Computed values

formula & space group & case & functional & result \\
\hline
monoclinic Sn₂Ge₂SSe₃ & Pm & 2/2 SL & DFT-LDA & cell volume per atom 23.1 Å³/atom \\
SnBiSbS4 & - & sheet, two layers, turned 180°, S over a deeper S & PBE0@PBE & calculated band gap 1.52 eV \\
hexagonal MoWB₄ & P6̄m2 & 2/2 SL & DFT (PBE) & DOS near EF (about ±0.4 eV) 0.267 states/eV per atom \\
CrPI & - & sheet & rev-vdW-DF2 & cell length a 3.569 Å; mean nearest-neighbour distance 2.505 Å; out-of-plane distance between the outermost atoms 3.072 Å \\
SnGe3Te4 & Cm & - & DFT (PBEsol) & cell volume per atom 27.4 Å³/atom \\
trigonal ZnPbHg₂S₂Te₂ & P3m1 & 3/3 SL & PET-MAD-S 1.6 (machine-learned potential) & enthalpy of formation -0.34 eV/atom \\
cubic Cr₂RhCo & Fm3̄m & - & DFT (PBE) & DOS near EF (about ±0.4 eV) 1.133 states/eV per atom; spin polarization ratio near the Fermi energy 68.69 %; largest local magnetic moment (spin contribution) 1.954 μ_B \\
PdPtAu2 & P-6m2 & 2 + 2 superlattice & DFT-LDA & DOS near EF (about ±0.4 eV) 0.635 states/eV per atom \\